Simulation summary

HSE06 hybrid DFT gives interstitial Fe in alpha-quartz SiO2 (P3221) (in its lowest form at each charge) (remark: energies and stresses disagree on it; not checked against measurements) a rate of change with pressure of E_T − E_V for the (+2/+1) level of 59 meV/GPa and a d[E_C − ε(+2/+1)]/dP of 46 meV/GPa.